Computed values

| Compound | Symmetry | Theory | Bulk modulus B_0 [GPa] | experiment |
|---|---|---|---|---|
| BiLa2SbY2 | Imma, orthorhombic | r²SCAN | 57 | - |
| Mg2PbS3 | P-3m1 | PET-OMat-S (machine-learned potential) | 65 | - |
| YPdCd | P-62m | PET-MAD-S 1.6 (machine-learned potential) | 78 | - |
| lead sulfide | P63/mmc, hexagonal | MACE-MPA-0 (machine-learned potential) | 48 | PbS (Fm-3m): bulk modulus = 52.8 GPa |
| Nb5Ta | F-43m, cubic | HISS | 201 | - |
| V3C | Pmmn | PBEsol | 223 | - |
| H4HfS4Zr | C2/m, monoclinic | rev-vdW-DF2 | 17 | - |
| BrI5Ir2 | Cm, monoclinic | rVV10 | 25 | - |
| AuHf4Ir | P4/mmm, tetragonal | PBEsol | 159 | - |
| Zr3Rh2NiGa3 | P-62m | PBEsol | 164 | - |
| C2N3Zr5 | I4/mmm, tetragonal | MACE-MPA-0 (machine-learned potential) | 256 | - |
| GeHfNi2SiTi | Cm, monoclinic | SevenNet-l3i5 (machine-learned potential) | 151 | - |